DFT results

[DFT-PBEsol] diffusion of the interstitial H along the coincidence interface of Si-terminated CoSi2(111) with Ti(0001), 7:12 coincidence cell, rotation angle 10.9°, Ti strained by -2.2% and -2.2% (remark: the same calculation in r2SCAN missed its lab check; an idealized interface; the defect probably lies lower away from the interface; not relaxed in its magnetic state; the interface was relaxed in a higher electronic state): segregation energy from the same defect in bulk CoSi2 (negative if bound) = -1.38 eV